CaTeO₃ (space group #4) by G0W0@r²SCAN, before the exciton → theoretical QP gap Eg (G₀W₀, no e–h interaction) 5.21 eV
SrTeO₄ (space group #14) by G0W0@r²SCAN, before the exciton → theoretical QP gap Eg (G₀W₀, no e–h interaction) 5.45 eV
InVO2(SeO3)2 (space group Pm) by G0W0@r²SCAN, before the exciton → theoretical QP gap Eg (G₀W₀, no e–h interaction) 3.69 eV
MgHg3S4 (space group P-43m) by G0W0@r²SCAN, before the exciton → theoretical QP gap Eg (G₀W₀, no e–h interaction) 1.44 eV
thallium titanium oxide (Tl₂Ti₄O₉) (space group #12) by G0W0@r²SCAN, before the exciton → theoretical QP gap Eg (G₀W₀, no e–h interaction) 4.72 eV
zinc vanadium nitride (Zn₂VN₃) (space group #36) by G0W0@r²SCAN, before the exciton → theoretical QP gap Eg (G₀W₀, no e–h interaction) 2.37 eV
PbGeO₃ (space group #148) by G0W0@r²SCAN, before the exciton → theoretical QP gap Eg (G₀W₀, no e–h interaction) 4.74 eV
delafossite AgAlO₂ (space group #166) by G0W0@r²SCAN, before the exciton → theoretical QP gap Eg (G₀W₀, no e–h interaction) 2.95 eV
LiGe₂N₃ (space group #36) by G0W0@r²SCAN, before the exciton → theoretical QP gap Eg (G₀W₀, no e–h interaction) 4.78 eV
Li2SrSiSe4 (space group I-42m) by G0W0@r²SCAN, before the exciton → theoretical QP gap Eg (G₀W₀, no e–h interaction) 3.74 eV
hexagonal Li₂O₂ (space group #194) by G0W0@r²SCAN, before the exciton → theoretical QP gap Eg (G₀W₀, no e–h interaction) 6.33 eV
SrAl12O19 (space group P63/mmc) by G0W0@r²SCAN, before the exciton → theoretical QP gap Eg (G₀W₀, no e–h interaction) 8.00 eV
K₂SeO₄ (space group #14) by G0W0@r²SCAN, before the exciton → theoretical QP gap Eg (G₀W₀, no e–h interaction) 4.73 eV
orthorhombic ZnGeN₂ (space group #33) by G0W0@r²SCAN, before the exciton → theoretical QP gap Eg (G₀W₀, no e–h interaction) 3.45 eV
CaSn2O4 (space group Imma) by G0W0@r²SCAN, before the exciton → theoretical QP gap Eg (G₀W₀, no e–h interaction) 3.00 eV
calcium gold tantalum oxide (Ca₂AuTaO₆) (space group #11) by G0W0@r²SCAN, before the exciton → theoretical QP gap Eg (G₀W₀, no e–h interaction) 3.08 eV